Q: What does GFN1-xTB (tight binding) give for W8Hg (I4/mmm) (+3.6% [001] uniaxial strain)?
A: The lowest optical phonon at the zone centre (negative if imaginary) is 55.76 cm⁻¹.

Task: estimate the optB86b-vdW result for Pt3Pd (Pm-3m).
Answer: lowest optical phonon at the zone centre (negative if imaginary) 122.8 cm⁻¹

Q: What does r2SCAN give for CdZnSi2SbP3 (P1) (pressure: 4 GPa)?
A: The lowest optical phonon at the zone centre (negative if imaginary) is 66.86 cm⁻¹.

Q: What does MACE-MPA-0 (machine-learned potential) give for VRu2 (Immm)?
A: The lowest optical phonon at the zone centre (negative if imaginary) is 57.58 cm⁻¹.

Task: estimate the PBEsol result for Mg3Pt2Au (P4/mmm).
Answer: lowest optical phonon at the zone centre (negative if imaginary) 61.84 cm⁻¹

Task: estimate the HISS result for MnCo2Pt (P4/mmm).
Answer: lowest optical phonon at the zone centre (negative if imaginary) 152.1 cm⁻¹

Q: What does PBEsol give for Sc2Co (I4/mcm)?
A: The lowest optical phonon at the zone centre (negative if imaginary) is 98.32 cm⁻¹.

Q: What does r2SCAN give for BeAg2GeS4 (I-4) ([110], [001] shear strain component = +3.38%)?
A: The lowest optical phonon at the zone centre (negative if imaginary) is 36.59 cm⁻¹, the mean electronic relative permittivity is 6.461 and the long-wavelength refractive index (mean over directions) is 2.542.

Q: What does r2SCAN give for RbKLiAs (P21/m)?
A: The lowest optical phonon at the zone centre (negative if imaginary) is 52.99 cm⁻¹.

Task: estimate the MACE-MPA-0 (machine-learned potential) result for ScZrTi2As2 (I4mm) (lattice parameters set to ScZrTi2Sb2 values).
Answer: lowest optical phonon at the zone centre (negative if imaginary) 87.15 cm⁻¹

Q: What does MACE-MPA-0 (machine-learned potential) give for SrAuZnGa (R3m)?
A: The lowest optical phonon at the zone centre (negative if imaginary) is 49.74 cm⁻¹.

Q: What does r2SCAN give for ZrTa2Rh9 (P-3m1)?
A: The lowest optical phonon at the zone centre (negative if imaginary) is 97.60 cm⁻¹.